Relaxed structures from a DFT study of interstitial Mn in Zn4SeS3 (P-43m)

They can include metastable forms and reference structures, such as a clean host or a free molecule. Learned potentials proposed many of the starting structures, and made any amorphous part.

A periodic cell (MnS18Se6Zn24, charge +3, atomic moments summing to 3.9 μB), relaxed in r2SCAN:
49
Lattice="-5.4591 -5.4591 5.4591 -5.4591 5.4591 5.4591 -5.4591 0 -10.9182" pbc="T T T"
S -8.173 -0.005 -8.192
Zn -6.869 1.37 -6.846
S -8.189 -2.751 -5.461
Se -5.458 0.012 -5.453
S -8.186 2.794 -5.46
Zn -9.507 1.369 -4.074
Zn -6.822 -1.377 -4.024
Zn -9.643 -3.858 -3.907
S -10.829 2.816 -2.816
S -5.452 -2.7 -2.71
S -8.202 -0.003 -2.728
S -2.678 -0.019 -2.698
S -11.004 -2.645 -2.647
S -13.67 0.017 -2.645
S -5.36 2.623 -2.624
Zn -12.19 1.605 -1.554
Zn -6.809 -4.006 -1.377
Zn -9.5 -1.393 -1.389
Zn -4.034 -1.393 -1.386
Zn -6.869 1.354 -1.355
Zn -9.515 4.098 -1.381
S -8.208 -2.736 -0.008
Se -16.289 0.016 -0.018
Mn -13.643 -0.018 -0.009
Se -11.002 0.02 0.014
Se -5.458 -0.043 0
S -8.226 2.714 -0.037
Zn -9.459 -4.106 1.409
Zn -6.884 -1.391 1.387
Zn -1.418 -1.394 1.39
Zn -4.044 1.353 1.352
Zn -6.909 4.061 1.353
Zn -9.515 1.478 1.456
Zn -12.145 -1.585 1.582
S -13.622 0.016 2.643
S -5.554 2.62 2.619
S -5.466 -2.699 2.709
S -8.24 -0.015 2.697
Zn -4.234 3.869 3.878
Zn -6.856 -3.985 4.005
Zn -4.098 -1.377 4.023
Zn -9.469 -1.398 4.106
Zn -6.914 1.353 4.051
S -8.149 -2.744 5.491
Se -10.918 -0.016 5.458
Se -5.458 0.012 5.452
S -8.167 2.722 5.466
Zn -6.86 -1.363 6.838
Zn -9.575 1.452 6.834

A periodic cell (MnS18Se6Zn24, charge +1, atomic moments summing to 3.8 μB), relaxed in r2SCAN:
49
Lattice="-5.4591 -5.4591 5.4591 -5.4591 5.4591 5.4591 -5.4591 0 -10.9182" pbc="T T T"
S -8.153 0.007 -8.198
Zn -6.862 1.39 -6.843
Se -10.896 0.011 -5.466
S -8.169 -2.689 -5.449
Se -5.453 0.013 -5.447
S -8.176 2.739 -5.443
Zn -9.495 1.38 -4.057
Zn -6.837 -1.366 -4.017
Zn -9.566 -3.898 -3.917
S -10.841 2.806 -2.775
S -10.957 -2.653 -2.659
S -5.45 -2.706 -2.704
S -13.631 0.032 -2.732
S -8.187 0.014 -2.696
S -2.689 0.005 -2.714
S -5.395 2.675 -2.646
Zn -12.232 1.559 -1.519
Zn -6.831 -4.017 -1.358
Zn -9.498 -1.369 -1.354
Zn -4.032 -1.382 -1.398
Zn -9.481 4.089 -1.357
Zn -6.853 1.376 -1.34
S -8.192 -2.715 0.029
Se -16.318 0.028 -0.001
Mn -13.632 0.017 0.012
Se -10.95 0.025 0.026
Se -5.436 -0.017 0.014
S -8.185 2.728 0.021
Zn -9.485 -4.083 1.41
Zn -6.856 -1.377 1.414
Zn -1.387 -1.378 1.378
Zn -9.524 1.431 1.438
Zn -4.022 1.377 1.373
Zn -6.851 4.086 1.382
Zn -12.23 -1.517 1.56
S -5.444 -2.701 2.726
S -8.194 0.011 2.73
S -5.483 2.677 2.67
S -13.625 0.033 2.756
Zn -4.113 3.947 3.926
Zn -6.83 -4.026 4.039
Zn -4.045 -1.375 4.035
Zn -9.477 -1.374 4.096
Zn -6.867 1.388 4.065
S -8.154 -2.729 5.467
Se -10.891 0.02 5.473
S -8.16 2.747 5.452
Zn -6.852 -1.367 6.838
Zn -9.508 1.451 6.856

A periodic cell (MnS18Se6Zn24, charge -1, atomic moments summing to 3.7 μB), relaxed in r2SCAN with forces of up to 0.26 eV/Å left:
49
Lattice="-5.4591 -5.4591 5.4591 -5.4591 5.4591 5.4591 -5.4591 0 -10.9182" pbc="T T T"
Zn -6.868 1.357 -6.828
Se -10.981 -0.02 -5.391
Se -5.463 -0.048 -5.416
S -8.145 2.631 -5.387
S -8.318 -2.68 -5.276
Zn -12.313 -1.569 -4.06
Zn -6.864 -1.422 -3.986
Zn -9.479 1.304 -4.017
Zn -9.541 -4.172 -3.937
S -10.548 2.979 -2.89
S -2.736 0.012 -2.777
S -10.919 -2.82 -2.681
S -5.467 2.693 -2.657
S -8.192 -0.053 -2.65
Zn -12.628 2.273 -2.347
Zn -4.093 -1.361 -1.502
Zn -9.553 -1.462 -1.37
Zn -6.876 1.373 -1.345
Zn -9.378 4.095 -1.288
Mn -13.221 0.649 -0.713
S -8.203 -2.759 0.012
Se -10.919 -0.035 0.015
Se -5.474 -0.045 0.006
S -8.147 2.707 0.083
Zn -1.534 -1.414 1.335
Zn -9.544 -4.046 1.417
Zn -6.912 -1.409 1.406
Zn -9.554 1.383 1.42
Zn -4.092 1.402 1.396
Zn -6.784 4.092 1.41
Zn -12.278 -1.441 1.457
S -8.276 -0.067 2.723
S -2.773 0.047 2.747
S -5.569 2.591 2.731
S -10.943 2.702 2.741
S -5.556 -2.699 2.762
S -13.531 0.018 2.816
Zn -6.877 -4.094 4.041
Zn -4.105 -1.411 4.06
Zn -6.954 1.299 4.051
Zn -4.185 3.764 4.147
Zn -9.595 -1.376 4.154
Zn -12.208 1.364 4.191
S -8.227 2.778 5.245
S -8.221 -2.801 5.422
Se -5.466 5.432 5.441
Se -10.784 0.091 5.635
Zn -9.108 1.728 7.248
S -8.337 -0.462 8.199

A periodic cell (MnS18Se6Zn24, charge -3, atomic moments summing to 2.2 μB), relaxed in r2SCAN with forces of up to 0.22 eV/Å left:
49
Lattice="-5.4591 -5.4591 5.4591 -5.4591 5.4591 5.4591 -5.4591 0 -10.9182" pbc="T T T"
Zn -6.858 1.421 -6.963
S -8.001 -2.482 -5.666
Se -5.349 0.121 -5.548
S -8.233 2.661 -5.544
Zn -6.734 -1.303 -4.144
Zn -9.515 1.44 -4.054
Zn -9.058 -3.669 -3.788
S -11.14 -2.676 -2.883
S -8.084 0.092 -2.826
S -10.831 2.821 -2.793
S -2.672 -0.03 -2.719
Zn -7.424 -3.596 -1.949
Zn -9.176 -1.796 -1.841
Zn -4.041 -1.405 -1.419
Zn -6.85 1.482 -1.441
Zn -9.484 3.984 -1.344
Zn -13.055 0.643 -0.434
Se -10.642 -0.075 -0.271
Se -5.456 0.019 -0.034
Se -0.141 0.019 -0.01
S -8.138 2.671 0.088
S -8.084 -2.69 0.192
Mn -14.441 -0.684 1.138
Zn -12.032 -1.402 1.175
Zn -9.538 1.303 1.345
Zn -4.066 1.443 1.347
Zn -6.774 4.115 1.328
Zn -9.397 -4.063 1.417
Zn -6.832 -1.318 1.472
S -10.825 2.769 2.64
S -10.816 -2.774 2.686
S -5.427 -2.669 2.749
S -2.774 0.035 2.662
S -5.444 2.76 2.703
S -8.172 0.048 2.783
S -13.228 -0.449 3.044
Zn -6.853 -3.992 4.008
Zn -9.605 -1.319 4.061
Zn -4.059 -1.316 4.051
Zn -6.851 1.476 4.061
S -8.248 -2.693 5.375
Se -10.978 0.123 5.384
Se -5.492 0.039 5.454
S -8.22 2.736 5.463
Zn -7.005 -1.317 6.806
Zn -9.586 1.383 6.825
Zn -6.876 4.04 6.875
S -8.238 0.078 8.137
Zn -9.533 -1.283 9.49

A periodic cell (MnS18Se6Zn24, charge -3, atomic moments summing to 3.7 μB), relaxed in r2SCAN with forces of up to 0.14 eV/Å left:
49
Lattice="-5.4591 -5.4591 5.4591 -5.4591 5.4591 5.4591 -5.4591 0 -10.9182" pbc="T T T"
Zn -6.847 1.439 -6.968
S -7.961 -2.31 -5.707
Se -5.281 0.15 -5.607
S -8.192 2.729 -5.494
Zn -6.688 -1.202 -4.156
Zn -9.518 1.47 -4.045
Zn -12.369 3.945 -3.992
Zn -9.027 -3.46 -3.886
S -11.129 -2.638 -2.886
S -8.072 0.124 -2.819
S -2.662 -0.058 -2.715
S -10.939 2.676 -2.722
Zn -7.448 -3.63 -2.049
Zn -9.164 -1.76 -1.806
Zn -4.051 -1.436 -1.424
Zn -6.834 1.48 -1.421
Zn -9.536 3.899 -1.401
Zn -13.069 0.734 -0.386
Se -10.64 -0.122 -0.226
Se -5.447 0 -0.035
S -8.033 -2.726 0.148
S -8.149 2.655 0.087
Zn -11.997 -1.438 1.234
Mn -14.57 -0.453 1.241
Zn -9.531 1.29 1.348
Zn -4.051 1.442 1.306
Zn -6.772 4.096 1.312
Zn -9.339 -4.083 1.396
Zn -6.82 -1.35 1.466
S -2.758 0.067 2.634
S -10.836 2.773 2.607
S -10.761 -2.828 2.7
S -5.454 2.71 2.677
S -5.434 -2.687 2.784
S -8.167 0.021 2.772
S -13.176 -0.559 3.096
Zn -6.893 -3.994 4.037
Zn -4.085 -1.248 4.023
Zn -9.596 -1.327 4.063
Zn -6.877 1.461 4.058
S -8.23 -2.665 5.386
Se -10.965 0.108 5.389
Se -5.705 5.322 5.374
Se -5.493 0.075 5.454
S -8.257 2.693 5.472
Zn -6.995 -1.271 6.818
Zn -9.598 1.347 6.861
S -8.242 0.068 8.18
Zn -9.54 -1.347 9.45

A periodic cell (MnS18Se6Zn24, charge -2, atomic moments summing to 3 μB), relaxed in r2SCAN with forces of up to 0.15 eV/Å left:
49
Lattice="-5.4591 -5.4591 5.4591 -5.4591 5.4591 5.4591 -5.4591 0 -10.9182" pbc="T T T"
Zn -6.717 1.345 -6.927
S -7.879 -2.46 -5.993
Se -10.893 0.025 -5.468
S -8.095 2.692 -5.546
Se -5.473 -0.046 -5.401
Zn -9.45 1.439 -4.105
Zn -7.135 -1.727 -3.875
Zn -8.974 -3.506 -3.843
S -10.638 3.048 -2.97
S -10.957 -2.638 -2.767
S -2.632 0.029 -2.781
S -8.177 0.09 -2.738
Zn -7.299 -3.532 -2.063
Zn -6.805 1.448 -1.461
Zn -3.897 -1.374 -1.403
Zn -9.55 -1.326 -1.43
Zn -9.479 3.982 -1.19
Zn -13.354 0.697 -0.41
Se -5.404 -0.001 -0.082
S -8.201 -2.677 -0.036
Se -10.907 0.1 -0.038
S -8.081 2.639 0.078
Zn -9.442 -4.117 1.303
Zn -12.086 -1.498 1.331
Zn -6.841 -1.382 1.301
Mn -14.8 -0.508 1.334
Zn -4.041 1.436 1.29
Zn -6.741 4.107 1.33
Zn -1.471 -1.394 1.387
Zn -9.449 1.346 1.426
S -5.433 -2.663 2.638
S -2.721 0.109 2.628
S -10.75 -2.805 2.711
S -8.119 -0.046 2.724
S -5.461 2.662 2.665
S -10.642 2.79 2.713
S -13.269 -0.402 3.03
Zn -6.871 -3.903 3.939
Zn -4.07 -1.303 3.946
Zn -6.852 1.392 4.049
Zn -4.066 3.972 3.963
Zn -9.553 -1.319 4.076
Se -5.65 5.375 5.225
S -8.171 -2.663 5.41
Se -10.962 0.106 5.367
S -8.169 2.674 5.484
Zn -9.55 1.32 6.834
Zn -6.881 -1.339 6.868
S -8.225 -0.012 8.19

A periodic cell (MnS18Se6Zn24, charge -2, atomic moments summing to 4.2 μB), relaxed in r2SCAN with forces of up to 0.13 eV/Å left:
49
Lattice="-5.4591 -5.4591 5.4591 -5.4591 5.4591 5.4591 -5.4591 0 -10.9182" pbc="T T T"
Zn -6.83 1.348 -6.904
Zn -9.684 3.846 -6.682
S -8.127 2.598 -5.452
S -8.344 -2.601 -5.362
Se -5.447 -0.024 -5.434
Se -11.055 0.049 -5.31
Zn -9.45 -4.405 -4.101
Zn -6.883 -1.411 -4.067
Zn -12.34 -1.551 -3.982
Zn -9.422 1.321 -4.009
S -10.372 3.016 -2.862
S -10.843 -2.882 -2.779
S -2.752 0.047 -2.791
S -8.159 -0.07 -2.667
S -5.526 2.744 -2.708
Zn -12.398 2.231 -2.322
Zn -4.154 -1.343 -1.594
Zn -9.53 -1.508 -1.43
Zn -6.866 1.385 -1.372
Zn -9.308 4.081 -1.194
Mn -13.147 0.717 -0.648
S -8.181 -2.754 0.018
Se -10.843 -0.05 -0.02
Se -5.465 -0.043 -0.004
Se -0.25 -0.183 0.083
S -8.099 2.667 0.143
Zn -9.574 -4.004 1.412
Zn -1.858 -1.591 1.384
Zn -6.863 -1.447 1.417
Zn -12.423 -1.316 1.357
Zn -9.516 1.336 1.437
Zn -4.116 1.442 1.389
Zn -6.779 4.112 1.415
S -8.236 -0.117 2.736
S -10.974 2.688 2.658
S -5.492 -2.719 2.806
S -2.867 0.083 2.768
S -5.56 2.633 2.751
S -13.497 0.028 2.948
Zn -6.952 1.318 4.027
Zn -6.863 -4.119 4.086
Zn -9.624 -1.397 4.142
Zn -4.196 -1.286 4.137
Zn -12.155 1.382 4.223
S -8.404 2.683 5.109
S -8.218 -2.77 5.436
Se -10.758 0.079 5.655
Zn -8.979 1.793 7.304
S -8.358 -0.393 8.267

A periodic cell (MnS18Se6Zn24, atomic moments summing to 2.9 μB), relaxed in r2SCAN with forces of up to 0.11 eV/Å left:
49
Lattice="-5.4591 -5.4591 5.4591 -5.4591 5.4591 5.4591 -5.4591 0 -10.9182" pbc="T T T"
S -8.186 -0.015 -8.173
Zn -6.852 1.356 -6.83
Se -5.428 -0.034 -5.45
Se -10.928 0.005 -5.424
S -8.144 2.683 -5.432
S -8.313 -2.591 -5.271
Zn -12.236 -1.512 -4.089
Zn -9.43 1.335 -4.061
Zn -9.514 -4.112 -3.976
Zn -6.77 -1.384 -3.982
Zn -12.323 4.016 -4.001
S -10.719 2.81 -2.797
S -10.913 -2.781 -2.669
S -8.145 -0.024 -2.68
S -2.755 -0.039 -2.729
S -5.45 2.723 -2.712
Zn -11.994 1.476 -1.49
Zn -6.817 -4.084 -1.365
Zn -9.48 -1.442 -1.381
Zn -4.062 -1.418 -1.377
Zn -6.829 1.396 -1.367
Mn -14.31 1.281 -1.344
Zn -9.406 4.073 -1.348
S -8.178 -2.772 0.011
Se -10.834 -0.02 0.019
Se -5.46 -0.033 0.031
S -8.138 2.717 0.047
Zn -9.521 -4.068 1.418
Zn -12.287 -1.396 1.387
Zn -6.918 -1.395 1.408
Zn -9.467 1.381 1.434
Zn -4.081 1.378 1.439
Zn -6.814 4.062 1.437
S -5.562 -2.732 2.775
S -13.584 -0.01 2.75
S -8.215 -0.038 2.783
S -5.524 2.64 2.769
S -10.885 2.692 2.755
Zn -4.092 -1.387 4.038
Zn -6.951 -4.095 4.075
Zn -9.558 -1.403 4.123
Zn -6.912 1.353 4.109
Zn -4.11 3.891 4.111
S -8.223 -2.771 5.484
Se -10.893 0.035 5.527
S -8.184 2.74 5.482
Se -5.477 5.444 5.458
Zn -9.459 1.474 6.956
S -8.326 -0.306 8.077

A periodic cell (MnS18Se6Zn24, charge +2, atomic moments summing to 4.6 μB), relaxed in r2SCAN:
49
Lattice="-5.4591 -5.4591 5.4591 -5.4591 5.4591 5.4591 -5.4591 0 -10.9182" pbc="T T T"
S -8.197 -0.001 -8.176
Zn -6.878 1.381 -6.849
Se -10.9 -5.436 -5.46
S -8.187 -2.776 -5.461
Se -10.914 0.006 -5.451
Se -5.463 0.006 -5.469
S -8.187 2.804 -5.461
Zn -9.496 1.379 -4.072
Zn -6.823 -1.399 -4.047
Zn -9.668 -3.899 -3.912
S -10.839 2.825 -2.827
S -13.675 0.027 -2.666
S -8.177 -0.001 -2.744
S -2.711 -0.012 -2.712
S -10.992 -2.639 -2.641
S -5.364 2.638 -2.643
Zn -12.158 1.568 -1.549
Zn -6.805 -4.023 -1.385
Zn -9.466 -1.383 -1.387
Zn -4.05 -1.405 -1.399
Zn -6.859 1.357 -1.359
Zn -9.499 4.1 -1.399
S -8.187 -2.737 -0.01
Mn -13.642 -0.006 -0.009
Se -10.932 0.022 -0.002
Se -5.459 -0.042 0
S -8.208 2.73 -0.038
Zn -9.47 -4.101 1.385
Zn -6.868 -1.405 1.401
Zn -1.451 -1.38 1.382
Zn -9.495 1.441 1.422
Zn -4.057 1.357 1.36
Zn -6.905 4.074 1.361
Zn -12.124 -1.538 1.553
S -5.554 2.637 2.641
S -5.472 -2.723 2.737
S -13.616 0.025 2.665
S -8.209 -0.013 2.71
S -10.904 2.737 2.723
Zn -4.256 3.919 3.907
Zn -6.882 -4.019 4.037
Zn -4.093 -1.399 4.047
Zn -9.472 -1.386 4.099
Zn -6.908 1.357 4.072
S -8.168 -2.73 5.496
Se -10.918 -0.012 5.459
S -8.189 2.72 5.468
Zn -9.572 1.436 6.845
Zn -6.877 -1.36 6.857

A periodic cell (MnS18Se6Zn24, charge +2, atomic moments summing to 4.5 μB), relaxed in r2SCAN:
49
Lattice="-5.4591 -5.4591 5.4591 -5.4591 5.4591 5.4591 -5.4591 0 -10.9182" pbc="T T T"
Mn -6.812 -1.409 -6.851
Zn -6.828 1.508 -6.872
S -8.177 -2.771 -5.478
S -8.162 2.738 -5.463
Se -5.385 0.023 -5.43
Zn -9.392 1.295 -4.155
Zn -9.563 -4.168 -3.979
Zn -6.816 -1.426 -3.933
S -10.879 -2.725 -2.756
S -10.885 2.698 -2.763
S -8.16 -0.013 -2.716
S -2.704 -0.039 -2.741
S -5.432 2.706 -2.731
Zn -9.485 -1.425 -1.395
Zn -4.039 -1.415 -1.415
Zn -12.293 1.191 -1.439
Zn -6.801 1.377 -1.391
Zn -9.338 4.04 -1.391
S -8.15 -2.752 -0.031
Se -10.867 -0.037 0.001
Se -5.43 -0.043 -0.009
S -8.135 2.687 0.006
Zn -4.123 1.485 1.276
Zn -12.255 -1.429 1.392
Zn -6.847 -1.411 1.381
Zn -9.476 1.374 1.391
Zn -6.822 4.05 1.387
Zn -9.376 -3.969 1.495
S -5.46 -2.784 2.673
S -13.581 -0.015 2.712
S -8.162 -0.028 2.706
S -2.717 -0.024 2.699
S -10.87 2.69 2.724
S -5.439 2.706 2.716
Zn -6.846 -4.087 4.024
Zn -9.49 -1.402 4.04
Zn -4.223 -1.43 4.023
Zn -6.843 1.37 4.009
Zn -4.046 4.021 4.028
Zn -12.257 1.376 4.07
S -8.148 -2.75 5.419
Se -10.888 -0.039 5.445
S -8.182 2.676 5.407
Se -5.465 -0.001 5.464
Zn -6.842 4.028 6.655
Zn -6.853 -1.436 6.831
Zn -9.504 1.365 6.817
S -8.195 -0.056 8.142
Se -10.87 -0.002 10.869

A periodic cell (MnS18Se6Zn24, charge +1, atomic moments summing to 3.7 μB), relaxed in r2SCAN with forces of up to 0.11 eV/Å left:
49
Lattice="-5.4591 -5.4591 5.4591 -5.4591 5.4591 5.4591 -5.4591 0 -10.9182" pbc="T T T"
Mn -6.862 -1.417 -7.28
Zn -6.871 1.543 -6.822
S -8.19 -2.732 -5.543
Se -5.442 0 -5.493
S -8.192 2.788 -5.416
Zn -6.851 -1.425 -4.053
Zn -9.432 1.323 -4.135
Zn -9.558 -4.111 -4.035
S -10.908 -2.718 -2.753
S -2.736 -0.003 -2.759
S -8.158 -0.033 -2.743
S -5.447 2.707 -2.713
S -10.719 2.567 -2.603
Zn -4.08 -1.403 -1.465
Zn -6.827 -4.052 -1.397
Zn -9.499 -1.411 -1.418
Zn -12.269 1.221 -1.386
Zn -6.845 1.374 -1.402
Zn -9.35 4.029 -1.358
S -8.182 -2.74 -0.026
Se -10.877 -0.068 0.042
Se -5.455 -0.038 -0.023
Se -0.017 -0.002 -0.015
S -8.119 2.699 0.045
Zn -4.131 1.473 1.291
Zn -9.478 -4.01 1.417
Zn -6.862 -1.419 1.377
Zn -9.495 1.384 1.392
Zn -6.825 4.077 1.407
Zn -12.289 -1.408 1.452
S -5.473 -2.759 2.697
S -13.621 0.017 2.729
S -8.177 -0.028 2.7
S -10.918 2.709 2.685
S -5.458 2.735 2.724
S -2.889 0.188 2.848
Zn -6.873 -4.071 4.036
Zn -9.502 -1.396 4.045
Zn -6.861 1.384 3.999
Zn -4.239 -1.367 4.051
Zn -4.078 4.051 4.059
S -8.173 -2.727 5.432
Se -10.907 -0.01 5.439
S -8.241 2.681 5.358
Se -5.522 0.024 5.494
Zn -6.942 4.005 6.684
Zn -9.514 1.389 6.838
Zn -6.888 -1.413 6.864
S -8.208 -0.02 8.187

A periodic cell (MnS18Se6Zn24, charge +1, atomic moments summing to 3.7 μB), relaxed in r2SCAN with forces of up to 0.12 eV/Å left:
49
Lattice="-5.4591 -5.4591 5.4591 -5.4591 5.4591 5.4591 -5.4591 0 -10.9182" pbc="T T T"
S -8.118 -0.007 -8.138
Mn -6.411 -1.425 -6.822
Zn -6.858 1.545 -6.788
Se -10.895 -5.422 -5.418
S -8.143 -2.716 -5.45
Se -10.912 0 -5.444
S -8.218 2.79 -5.4
Se -5.53 0.214 -5.213
Zn -9.436 1.339 -4.072
Zn -9.517 -4.078 -3.957
Zn -12.307 -1.398 -4.05
Zn -6.885 -1.36 -3.898
S -11.09 2.535 -2.894
S -10.899 -2.697 -2.695
S -5.455 -2.718 -2.701
S -2.688 -0.001 -2.677
S -8.214 0.021 -2.62
Zn -4.079 -1.369 -1.39
Zn -12.372 1.204 -1.419
Zn -6.829 -4.038 -1.348
Zn -9.529 -1.393 -1.315
Zn -6.833 1.425 -1.341
Zn -9.431 4.155 -1.267
S -8.153 -2.701 0.039
Se -5.432 0.02 0.045
Se -10.927 0 0.063
S -8.161 2.748 0.058
Zn -6.837 -1.361 1.436
Zn -9.51 1.424 1.425
Zn -4.05 1.45 1.404
Zn -6.82 4.06 1.448
Zn -12.305 -1.398 1.475
Zn -9.376 -3.941 1.554
S -8.197 0.003 2.747
S -10.898 -2.7 2.802
S -5.453 -2.723 2.75
S -13.617 0.026 2.791
S -5.452 2.705 2.773
Zn -6.837 -4.04 4.098
Zn -9.508 -1.362 4.115
Zn -4.105 -1.396 4.076
Zn -6.87 1.381 4.068
Zn -4.107 4.055 4.094
S -8.247 2.702 5.415
S -8.168 -2.719 5.482
Se -10.92 0.008 5.499
Zn -6.91 4.029 6.707
Zn -9.53 1.409 6.876
S -8.259 -0.07 8.175

A periodic cell (MnS18Se6Zn24, atomic moments summing to 2.9 μB), relaxed in r2SCAN with forces of up to 0.14 eV/Å left:
49
Lattice="-5.4591 -5.4591 5.4591 -5.4591 5.4591 5.4591 -5.4591 0 -10.9182" pbc="T T T"
Se -5.483 0.018 -10.877
S -8.121 -0.195 -8.108
Zn -6.842 1.349 -6.897
Zn -9.545 -1.497 -6.802
Zn -9.525 4.087 -6.773
Se -5.442 -0.054 -5.486
S -8.18 2.68 -5.506
S -8.159 -2.791 -5.447
Se -10.919 -0.083 -5.403
Zn -6.84 -1.432 -4.077
Zn -9.473 1.334 -4.091
Zn -12.285 3.967 -4.08
Zn -9.467 -4.098 -4.043
Zn -12.285 -1.594 -3.966
S -2.752 -0.041 -2.803
S -10.869 2.668 -2.77
S -5.48 2.702 -2.829
S -10.808 -2.799 -2.672
S -8.132 -0.025 -2.743
Zn -6.845 -4.066 -1.452
Zn -9.443 -1.408 -1.4
Zn -4.034 -1.441 -1.437
Zn -12.293 1.392 -1.432
Zn -6.789 1.372 -1.422
Zn -9.509 4.03 -1.44
Se -10.906 -0.032 -0.05
S -8.15 2.712 -0.078
S -8.148 -2.767 -0.015
Se -5.4 -0.039 -0.026
Zn -9.52 -4.085 1.343
Zn -12.328 -1.432 1.326
Zn -9.509 1.423 1.298
Zn -6.886 4.042 1.344
Zn -6.825 -1.417 1.353
Zn -3.923 1.157 1.478
S -8.155 0.058 2.588
S -5.441 -2.747 2.676
S -13.61 -0.053 2.71
S -10.888 2.697 2.688
S -5.543 2.808 2.813
Zn -9.523 -1.358 3.811
Zn -6.803 -4.173 3.923
Zn -6.848 1.273 4.077
S -8.05 -2.604 5.039
Se -10.876 -0.032 5.394
S -8.152 2.69 5.404
Mn -9.282 -1.955 6.788
Zn -9.505 1.44 6.809
S -8.252 0.037 8.185

A periodic cell (MnS18Se6Zn24, charge -1, atomic moments summing to 3.7 μB), relaxed in r2SCAN with forces of up to 0.13 eV/Å left:
49
Lattice="-5.4591 -5.4591 5.4591 -5.4591 5.4591 5.4591 -5.4591 0 -10.9182" pbc="T T T"
Zn -6.846 1.576 -6.9
Se -10.822 -5.372 -5.525
Se -5.49 0.066 -5.534
S -8.18 -2.766 -5.364
S -8.182 2.794 -5.431
Zn -9.498 1.351 -4.153
Zn -6.868 -1.352 -4.119
Zn -9.513 -4.039 -3.992
Zn -12.795 3.211 -3.139
S -5.513 -2.72 -2.83
S -10.887 -2.632 -2.776
S -8.134 0.037 -2.761
S -2.798 0.073 -2.82
S -13.581 -0.09 -2.748
S -10.679 2.54 -2.565
Zn -4.15 -1.36 -1.587
Zn -9.496 -1.321 -1.459
Zn -6.81 -4.034 -1.376
Zn -6.854 1.444 -1.412
Zn -9.478 4.095 -1.369
Zn -12.344 1.319 -1.32
S -8.211 -2.682 -0.073
Se -10.875 -0.02 0.043
Se -5.435 0.039 -0.034
S -8.123 2.8 0.014
Mn -2.164 -0.58 0.602
Zn -9.561 -3.971 1.334
Zn -6.916 -1.342 1.33
Zn -4.152 1.654 1.328
Zn -6.826 4.229 1.332
Zn -12.327 -1.359 1.43
Zn -9.487 1.469 1.359
S -10.919 -2.673 2.736
S -5.673 -2.703 2.681
S -8.193 0.061 2.665
S -2.813 0.373 2.682
S -5.526 2.871 2.696
S -13.625 0.03 2.773
Zn -3.844 -1.66 3.735
Zn -9.557 -1.256 4.029
Zn -6.786 1.398 3.976
Zn -6.941 -4.041 4.064
S -8.233 2.764 5.155
Se -5.333 -0.035 5.282
S -8.219 -2.606 5.386
Se -10.801 0.172 5.514
Zn -6.781 -1.321 6.729
Zn -9.28 1.733 7.117
Zn -9.494 -1.401 9.481

A periodic cell (MnS18Se6Zn24, charge -1, atomic moments summing to 3.7 μB), relaxed in r2SCAN:
49
Lattice="-5.4591 -5.4591 5.4591 -5.4591 5.4591 5.4591 -5.4591 0 -10.9182" pbc="T T T"
S -8.158 -0.031 -8.184
Zn -6.831 1.346 -6.833
Zn -9.397 3.997 -6.788
S -8.22 -2.813 -5.544
Se -5.443 -0.074 -5.462
Se -10.853 -0.116 -5.398
S -8.113 2.674 -5.404
Zn -9.531 -4.08 -4.094
Zn -6.95 -1.463 -4.145
Zn -9.499 1.383 -4.053
Zn -12.313 -1.44 -3.996
Zn -12.291 4.017 -4.004
S -5.701 -2.853 -2.835
S -8.217 -0.079 -2.794
S -5.491 2.722 -2.759
S -10.917 -2.79 -2.72
S -13.64 -0.041 -2.707
S -2.758 0.289 -2.712
S -10.939 2.656 -2.747
Zn -4.24 -1.551 -1.603
Zn -6.845 1.3 -1.523
Zn -9.556 4.019 -1.494
Zn -6.951 -4.144 -1.43
Zn -9.602 -1.36 -1.384
Zn -12.246 1.273 -1.347
S -8.255 2.597 -0.288
S -8.216 -2.743 -0.078
Se -5.44 -0.07 -0.069
Se -10.802 0.063 0.084
Zn -7.056 3.933 1.161
Zn -9.572 -3.977 1.322
Zn -6.876 -1.454 1.327
Zn -12.243 -1.343 1.332
Zn -4.017 1.305 1.33
Zn -8.799 2.154 2.072
S -5.422 -2.718 2.68
S -13.702 -0.054 2.658
S -8.186 -0.136 2.71
S -5.243 2.564 2.877
Mn -7.256 3.654 3.548
Zn -9.554 -1.452 4.042
Zn -4.034 -1.441 4.023
Zn -6.85 -3.912 4.064
Zn -6.827 1.117 4.084
Se -5.491 5.422 5.41
S -8.199 -2.703 5.509
Se -10.966 -0.057 5.453
S -8.109 2.63 5.576
Zn -9.556 1.309 6.879

A periodic cell (MnS18Se6Zn24, charge +3, atomic moments summing to 3.8 μB), relaxed in r2SCAN with forces of up to 0.11 eV/Å left:
49
Lattice="-5.4591 -5.4591 5.4591 -5.4591 5.4591 5.4591 -5.4591 0 -10.9182" pbc="T T T"
S -8.147 -0.031 -8.192
Mn -6.812 -1.395 -6.862
Zn -6.828 1.568 -6.869
S -8.161 -2.77 -5.493
Se -5.399 0.023 -5.459
S -8.168 2.75 -5.453
Zn -9.382 1.279 -4.164
Zn -9.579 -4.182 -3.967
Zn -6.815 -1.42 -3.924
S -10.877 -2.714 -2.765
S -8.157 -0.014 -2.711
S -2.711 -0.05 -2.748
S -10.896 2.694 -2.747
S -5.429 2.697 -2.732
Zn -9.486 -1.421 -1.398
Zn -4.036 -1.432 -1.419
Zn -12.3 1.177 -1.435
Zn -6.804 1.373 -1.392
Zn -9.315 4.038 -1.405
S -8.15 -2.751 -0.036
Se -5.421 -0.06 -0.005
Se -10.861 -0.035 0.002
S -8.137 2.686 0.004
Zn -4.177 1.53 1.245
Zn -12.247 -1.422 1.395
Zn -6.851 -1.423 1.388
Zn -9.473 1.373 1.399
Zn -6.82 4.042 1.385
Zn -9.338 -3.943 1.52
S -5.457 -2.786 2.679
S -13.575 -0.013 2.705
S -8.166 -0.037 2.705
S -10.873 2.687 2.72
S -5.449 2.707 2.733
Zn -6.844 -4.094 4.028
Zn -9.489 -1.407 4.043
Zn -4.229 -1.438 4.032
Zn -6.848 1.357 4.02
Zn -4.048 4.027 4.028
Zn -12.263 1.376 4.064
S -8.146 -2.758 5.42
Se -10.895 -0.041 5.441
S -8.182 2.673 5.413
Se -5.462 -0.006 5.462
Zn -6.835 4.026 6.644
Zn -6.859 -1.428 6.825
Zn -9.509 1.364 6.813
S -8.198 -0.056 8.14
Se -10.87 -0.001 10.867
